Simulation summary

When gaseous InF2Br (name: bromodifluoroindium) is calculated with ωB97X-D3(BJ), the harmonic wavenumber of normal mode 1 of 6 in order of increasing frequency is 89 1/cm, the harmonic wavenumber of normal mode 2 of 6 in order of increasing frequency is 125 1/cm, the harmonic wavenumber of normal mode 3 of 6 in order of increasing frequency is 136 1/cm, the harmonic wavenumber of normal mode 4 of 6 in order of increasing frequency is 287 1/cm, the harmonic wavenumber of normal mode 5 of 6 in order of increasing frequency is 620 1/cm and the harmonic wavenumber of normal mode 6 of 6 in order of increasing frequency is 627 1/cm.
When a free-standing (010) film of 6 cation layers cut from antipolar orthorhombic (Pbca) ZrO2 (indexed on a 10.1 × 5.3 × 5.1 Å cell, at +3% biaxial strain, bare) is calculated with r2SCAN+rVV10 (remark: not checked against measurements; it may have no barrier to the lower form; only metastable), the avg. bond length (cation layer no. 1 from the surface, top/bottom avg.) is 2.060 Å, the avg. bond length (cation layer no. 2 from the surface, top/bottom avg.) is 2.151 Å and the avg. bond length (cation layer no. 3 from the surface, top/bottom avg.) is 2.165 Å.
When Hf(NH2)I4* on Hf/N-terminated HfN(100) is calculated with rev-vdW-DF2 (remark: the program warned about an electronic state), the shortest adsorbate-to-substrate Hf–N bond distance is 2.29 Å, the nearest-neighbour distance from adsorbate Hf to surface Hf is 3.28 Å, the shortest adsorbate-to-substrate I–Hf bond distance is 2.90 Å, the shortest adsorbate-to-substrate N–Hf bond distance is 2.23 Å, the longest hafnium-iodine bond length in the adsorbate is 2.96 Å and the hafnium–nitrogen bond length in the adsorbate is 2.20 Å.
We ran rev-vdW-DF2 on an interstitial atom of W sitting inside the free-standing Janus 2H-WSSe monolayer (remark: the same atoms are lower as another defect; such values missed their lab check) and found that its (+1/0) level relative to the valence band maximum is -0.04 eV, its (+1/0) level's depth below the conduction band minimum is 1.78 eV and its CTL (+1/0) w.r.t. vacuum is -5.68 eV.
We ran r2SCAN+rVV10 on a shorted PbTiO3-based FeCAP (P4mm phase, (001) orientation) with Pt(001) electrodes (17 cation planes thick, ending in TiO2, fcc Pt strained to fit the film, abrupt single-domain model, with Sn in place of all the outermost cations at its top interface, polarized toward the top interface, planes counted from the interface that the polarization points away from) (remark: not checked against measurements) and found that its layer-averaged cation Bader charge (cation layer 13) is 2.27 e, its layer-averaged cation Bader charge (cation layer 14) is 1.42 e, its layer-averaged cation Bader charge (cation layer 15) is 2.27 e, its layer-averaged cation Bader charge (cation layer 16) is 1.44 e and its layer-averaged cation Bader charge (cation layer 17) is 2.10 e.
When the gas-phase dissociative ionization e⁻ + AuCl(CNMe) → AuCl + CNMe⁺ + 2 e⁻ (CNMe: methyl isocyanide) is calculated with CCSD(T)//ωB97X-D3(BJ) (remark: not checked against measurements), the 0 K thermochemical limit for the reaction is 14.08 eV.
We ran r2SCAN meta-GGA on an O atom (bonded to 1 In and 2 Zn at 1.86 to 2.16 Å) in amorphous mixed oxide of indium, gallium and zinc in the atomic proportions 1:3:6 (non-defective cell, melt-quench realization 2) (remark: such values missed their lab check; a learned potential made the glass) and found that its oxygen-17 quadrupolar coupling C_Q is 3.59 MHz and its EFG asymmetry parameter η is 0.21.
When P at the Σ7 (321)[-111] symmetric tilt grain boundary in bcc Mo (one solute atom per 0.93 nm²) is calculated with RPBE (remark: the same calculation in r2SCAN missed its lab check), the segregation energy at the most stable site, relative to a substitutional site in bulk Mo (negative = favorable segregation) is -1.52 eV.